We ran PBEsol on HSE06 geometries on an O vacancy (charge +2; 4.5 Å into the amorphous HfO2 from the SiO2/HfO2 interface nearest the channel's upper face; nearest its centre are O at 1.8 Å, O at 2.0 Å and O at 2.1 Å) in a stack of HfO2/SiO2 (IL)/Si(001) (remark: atoms' shifts narrowly missed their lab check; one small model of the interface; includes a wider rearrangement of the stack) and found that its defect-induced initial-state ΔEB(O 1s) for one atom at a distance of 1.8 Å from the defect center is 0.02 eV, its defect-induced initial-state ΔEB(O 1s) for one atom at a distance of 2.0 Å from the defect center is -0.54 eV, its defect-induced initial-state ΔEB(O 1s) for one atom at a distance of 2.1 Å from the defect center is -0.09 eV, its defect-induced initial-state ΔEB(Hf 4f) for one atom at a distance of 2.2 Å from the defect center is -0.15 eV, its defect-induced initial-state ΔEB(Hf 4f) for one atom at a distance of 2.3 Å from the defect center is -0.42 eV and its defect-induced initial-state ΔEB(Hf 4f) for one atom at a distance of 2.5 Å from the defect center is -0.26 eV.
When an O atom (bonded to 2 Ga and 2 Zn; 3.46 Å from the defect) at interstitial H (charge -1; as H on metal; nearest metals Ga at 1.6 Å, Ga at 2.0 Å, Ga at 2.5 Å, Ga at 3.1 Å and Zn at 3.4 Å) in amorphous Ga-Zn oxide (Ga:Zn = 2:1) is calculated with DFT-r2SCAN (remark: such values missed their lab check; a learned potential made the glass; usually not the lowest form at this charge), the ¹⁷O quadrupolar coupling constant C_Q is -3.81 MHz and the quadrupolar asymmetry parameter ηQ is 0.35.
We ran HSE06 at r2SCAN's lattice on S on O's site next to Sc on Hf's site in monoclinic HfO2 in P21/c (charge +3, at a 3-fold site of O, C1 symmetry, atom: the defect's S, with 2 O, 1 Sc and 4 Hf as neighbours) and found that its highest single-atom vibrational wavenumber with all other atoms frozen is 513 1/cm.
We ran r2SCAN on HSE06 geometries on Mg on Al's site next to Mg on Al's site in α-Al2O3 in R-3c (charge +1, spin 3/2, about C1 symmetry, nucleus: Al with 6 O at 1.83 to 2.01 Å, 1.83 Å from the atom with the most spin, mean of 2 alike) (remark: the ground state is unsure; the isotropic part lacks core polarization) and found that its ²⁷Al isotropic hyperfine coupling constant is -7.41 MHz and its ²⁷Al anisotropic hyperfine constant b (A∥ = a + 2b) is 0.26 MHz.
When TiO2 (anatase, 16 f.u.) with In on 1 of the Ti sites and 1 Li in interstitial positions (most stable of the configurations tested, unstressed, P1 space group, axes in the ideal anatase setting with a ≤ b) is calculated with DFT-PBEsol (remark: not checked against measurements; functionals give different space groups; the cell is polar, so this may be a frozen ferroelectric's response; includes local shifts around the defects), the P_ionic from formal oxidation states is 1.9 μC cm⁻².
When the reaction Ru(C2H5)Cp(CO)2* → Ru(C2H4)Cp(CO)2* + H* on Ru(0001) precovered with 5.0 C2H5 per nm² (1.59 nm² cell) is calculated with optB88-vdW//rev-vdW-DF2 (remark: the same calculation in rev-vdW-DF2 missed its lab check on clean surfaces' barriers; the layer rearranges into a higher form than its reference, and a lower one may exist; the search may have missed a lower arrangement of the layer; any barrier to entering the layer is left out), the transition-state energy referenced to the vapour-phase reactant is -0.10 eV.
We ran ωB97X-D3(BJ) on the transition state for gas-phase ligand exchange between RhF6 and SiCl4 to give RhClF5 and SiCl3F (quartet path, step 2 of 2) and found that its r_Si–F (bond formed during the reaction) is 1.60 Å and its Mayer bond order for the silicon–fluorine bond established in the course of the reaction is 1.02.
We ran LAK on r2SCAN geometries on an O atom (neighbours Ga at 1.91 Å (which has 5 O), Zn at 2.12 Å (4 O), In at 2.12 Å (5 O), In at 2.37 Å (6 O); 2.41 Å from the defect) at an O vacancy (charge +2; the missing O was bonded to 2 Ga and 1 Zn; nearest metals Ga at 1.9 Å, Zn at 2.1 Å, Ga at 2.6 Å, Ga at 3.4 Å and Ga at 3.4 Å) in amorphous In-Ga-Zn oxide (In:Ga:Zn = 1:4:1) (remark: such values missed their lab check; a learned potential made the glass; includes a lasting rearrangement of the glass) and found that its ¹⁷O quadrupolar coupling constant C_Q is 2.32 MHz and its quadrupolar asymmetry parameter ηQ is 0.50.
We ran HSE06+D3(BJ)//r2SCAN+rVV10 on a single Ru adatom on monolayer 1T-PtSe2 (remark: the same calculation in r2SCAN+rVV10 missed its lab check on metal adatoms) and found that its adatom binding energy relative to the free atom (negative = bound) is -2.718 eV.
We ran G0W0@ωB97X-D3(BJ)//ωB97X-D3(BJ) on gaseous TiCpH2 (name: (cyclopentadienyl)dihydridotitanium) (remark: not checked against measurements) and found that its negative of the energy of occupied level 7 relative to vacuum, counted from the highest, degenerate levels grouped is 10.3 eV, its negative of the energy of occupied level 8 relative to vacuum, counted from the highest, degenerate levels grouped is 13.7 eV, its negative of the energy of occupied level 9 relative to vacuum, counted from the highest, degenerate levels grouped is 13.9 eV, its negative of the energy of occupied level 10 relative to vacuum, counted from the highest, degenerate levels grouped is 14.3 eV, its negative of the energy of occupied level 11 relative to vacuum, counted from the highest, degenerate levels grouped is 18.0 eV and its negative of the energy of occupied level 12 relative to vacuum, counted from the highest, degenerate levels grouped is 18.5 eV.
We ran HSE06 on r2SCAN geometries on an O atom (bonded to 1 Ga and 2 Zn; to 1 Ga and 3 Zn without the defect; 3.20 Å from the defect) at interstitial H (charge +1; as a hydroxyl; nearest metals Ga at 2.4 Å, Zn at 2.5 Å, Zn at 2.5 Å, Zn at 2.7 Å and Zn at 2.7 Å) in amorphous Ga-Zn oxide (Ga:Zn = 1:2) (remark: such values missed their lab check; a learned potential made the glass; includes a lasting rearrangement of the glass) and found that its ¹⁷O quadrupolar coupling constant C_Q is 3.82 MHz.
We ran DFT-PBEsol on diffusion of the pair of substitutional Ru and a vacancy on Al sites along the (112)[1-10] symmetric tilt grain boundary in θ-CuAl2 (remark: not checked against measurements; the defect's lowest form includes an antisite, and might come apart) and found that its E_segr vs the same defect in bulk CuAl2 (<0 = bound) is -2.79 eV.
When SiH2(CH3)2* → SiH2CH3* + CH3* on W(110) is calculated with optB88-vdW//rev-vdW-DF2 (remark: the same calculation in rev-vdW-DF2 missed its lab check; it probably has a faster way to split), the forward activation barrier from the adsorbed reactant is 0.47 eV and the transition-state energy referenced to the vapour-phase reactant is -1.68 eV.
We ran LAK on r2SCAN geometries on a Ga atom (bonded to 5 O; 3.25 Å from the defect) at interstitial H (charge +1; as a hydroxyl; nearest metals Ga at 2.5 Å, Ga at 2.5 Å, Ga at 2.8 Å, Ga at 2.9 Å and Ga at 3.2 Å) in Ga2O3 (amorphous) (remark: such values missed their lab check; a learned potential made the glass; includes a lasting rearrangement of the glass) and found that its nuclear quadrupole coupling constant C_Q of ⁷¹Ga is -9.4 MHz.
When an F atom (bonded to 3 Rh of the surface; one of 2 alike) of reacted ClF3 (split into Cl (on Rh) and 3 × F (on Rh)) on adsorbate-free Rh(111) (1.01 nm⁻² coverage) is calculated with PBEsol ΔSCF on r2SCAN+rVV10 geometries (remark: not checked against measurements; other products may be lower), the ΔEB(F 1s) + Φ(adsorbate-free surface), relative to the average over 3 F bonded to Cl in gaseous ClF3 is -5.10 eV.
When vacant O site near the boundary between non-crystalline ZrO2 and non-crystalline Al2O3 (5.2 Å from interface 1 in a-Al2O3, coordinated by 3 Al) is calculated with DFT-r2SCAN (remark: one site in one model; shallow levels aren't counted; a nearby site is lower; a lower state of another sort isn't counted; a lower structure may be missing), the equilibrium charge state for EF = E_VBM of a-ZrO2 is 2 e and the stable charge q with the Fermi energy at the amorphous ZrO2 conduction-band edge is 0.00 e.
When the reaction Si-H* + LaCp3 → Si-La(C5H5)2* + CpH (ligand exchange on a hydrogen-ended surface) on hydrogen-passivated Si(100)-2×1 surface with one H bonded to each dimer Si atom (1.18 nm² supercell) is calculated with r2SCAN+rVV10 (remark: its k-points omit Γ, so the gap may be too wide), the post-reaction slab LUMO (vs. vacuum, any volatile product removed) is -2.91 eV.
When V_O–N complex near the a-La2O3/a-HfO2 interface (a-HfO2 side of interface 1, d = 0.5 Å) is calculated with TASK (remark: one site in one model; shallow levels aren't counted; includes a wider rearrangement of the stack; a more oxidized form may be more stable), the equilibrium charge state for EF = E_VBM of a-La2O3 is 5 e and the stable charge q with the Fermi energy at the amorphous La2O3 conduction-band edge is -1 e.
When cleavage fracture on (100) planes in AlN in #216 (fracture surfaces ending in N and Al layers respectively, originally 1.09 Å apart) is calculated with DFT-r2SCAN, the largest local moment μ_max for a cleavage gap opened by 1.05 Å without relaxation is 0.23 Bohr magnetons, the largest local moment μ_max for a cleavage gap opened by 1.4 Å without relaxation is 0.58 Bohr magnetons, the largest local moment μ_max for a cleavage gap opened by 1.9 Å without relaxation is 0.85 Bohr magnetons, the largest local moment μ_max for a cleavage gap opened by 2.6 Å without relaxation is 0.89 Bohr magnetons and the largest local moment μ_max for a cleavage gap opened by 3.6 Å without relaxation is 0.92 Bohr magnetons.
We ran RPBE at r2SCAN's lattice on the (Si_Ga + Ca_Ga) complex in GaN (C1-symmetric defect with net charge 0) and found that its mean separation of the defect's silicon atom from 2 neighbouring nitrogen atoms is 1.748 Å.
When Au_Sc in cubic O3Sc2 (at the 24d position, 6 × O at ⟨d⟩ = 2.12 Å, all Δμ = 0 relative to the elements) is calculated with rev-vdW-DF2 with HSE06 band edges (remark: not checked against measurements), the energy of defect formation with the Fermi level at the gap centre is 9.87 eV and the equilibrium charge state for a mid-gap Fermi level is 0.00 e.
When the Mo–N(CH3)2 bond scission step Mo((CH3)3CN)2(N(CH3)2)2* → Mo((CH3)3CN)2(N(CH3)2)* + N(CH3)2* on an Mo(321) surface carrying 5.4 Si atoms nm⁻² (surface cell area 1.67 nm²) is calculated with rev-vdW-DF2, the Mo-N bond length in the transition state (breaking bond) is 2.96 Å, the ν‡ (magnitude of the imaginary frequency, fixed slab) is 63 1/cm, the net Bader charge on the adsorbate in the activated complex is -1.93 e and the E_ZPE(TS) − E_ZPE(IS) is -0.04 eV.
We ran HSE06 on r2SCAN geometries on AlAs (F-43m) with Si on 6.25% of the As sites (1.4×10²¹ cm⁻³) (periodic array of neutral dopants, at the undoped r2SCAN lattice, no spin-orbit coupling) (remark: this method missed its lab check) and found that its theoretical change in the gap between the host-like VBM and CBM on doping is -0.198 eV.
When migration of the Al interstitial in RhSi in #62 (lattice parameters b < a < c) is calculated with optB86b-vdW on r2SCAN geometries (remark: not checked against measurements), the Em along [010] is 0.28 eV, the migration energy in the (100) plane is 0.59 eV, the migration barrier in all three dimensions is 1.51 eV, the solution energy at the highest saddle point, relative to bulk Al is 2.17 eV, the true interstitial energy above the ground-state configuration on a host lattice site is 0.04 eV and the direct interstitial hopping barrier (no intermediate substitutional configuration) is 1.91 eV.